Task: estimate the LDA result for a (0001) film of Co (about 10 Å thick, with Fe for the outermost Co).
Answer: WF 5.2 eV

Q: What does r2SCAN+D3(BJ)-ATM+SOC give for a neutral Au vacancy (next to 5 Au and 7 Cu) in Au5Cu7 in C2/m (36-atom cell)?
A: The density of states N(E) averaged over approximately E_F ± 0.4 eV is 0.296 states/eV per atom.

Q: What does LDA give for Y2Sn3Sb in I41/amd?
A: The density of states N(E) averaged over approximately E_F ± 0.4 eV is 0.379 states/eV per atom.

Q: What does PET-OMat-S (machine-learned potential) give for Pb incorporated on the In sublattice (site 2 of 2) in ScIn2N3 in No. 9 (1/12 substitution)?
A: The ΔE_sub is 1.7 eV.

Task: estimate the r2SCAN+D3(BJ) result for a neutral S monovacancy (site 4 of 4) in Hf2PtS4Se2 in No. 156 (36-atom supercell).
Answer: mean outward relaxation of the nearest neighbours around the defect 0.068 angstrom and greatest distance moved by any host atom 0.069 angstrom

Task: estimate the EAM (force field) result for W3Ta3Al2 in No. 25.
Answer: incompressibility 213 GPa

Task: estimate the r²SCAN result for CrIr5(010) in No. 65 (22.7 Å slab) (remark: doubtful).
Answer: WF 5.3 eV

Task: estimate the r2SCAN+D3(BJ) result for C substituting for Ga (site 2 of 2) in CaGa4O7 in C2/c (1 in 8).
Answer: M_tot per cell 1 Bohr magnetons and largest local magnetic moment (spin contribution) 0.141 Bohr magnetons

Task: estimate the HSE06 result for neutral antisite In on the Sc sublattice in Sc2InAl3N6 in No. 164 (48-atom supercell).
Answer: theoretical largest gap near E_F 2.621 eV and theoretical energy separation between the highest filled and lowest empty states 2.621 eV

Task: estimate the r²SCAN result for a film with its surfaces parallel to the (010) planes of Sr2FeTaO6 (around 11 angstroms thick, outermost oxygen swapped out for selenium).
Answer: net magnetic moment μ 0.5 μB/atom

Task: estimate the r2SCAN+D3(BJ)-ATM result for a sheet of SnGeSSe3 in P21/m (2 layers).
Answer: energy of cleavage 0.3 J m⁻²

Task: estimate the OFR2 result for Li incorporated on the Cu sublattice in Pt2CuZn in No. 123 (1/8 substitution).
Answer: density of states N(E) averaged over approximately E_F ± 0.4 eV 0.522 states/eV per atom